{"compound": "Sn2CSi", "space_group": "P-4m2", "system": "Ga substituting for Sn, 1 in 16", "method": "LAK", "remark": "doubtful: it includes the strain energy of another functional's geometry", "ΔE_sub [eV]": -0.2}
{"compound": "GaAlN2", "space_group": "P4/mmm, tetragonal", "system": "(110) slab, thickness t = 8.3 Å", "method": "r²SCAN+SOC", "surface formation energy [J/m2]": 1.3}
{"compound": "Ti2NbN3", "space_group": "I4/mmm, tetragonal", "system": "(001) slab, thickness t = 6.5 Å", "method": "PBE", "surface formation energy [J/m2]": 1.3}
{"compound": "InScO3", "space_group": "R3c, rhombohedral", "method": "r2SCAN", "electron effective mass m* [m_e]": 0.40}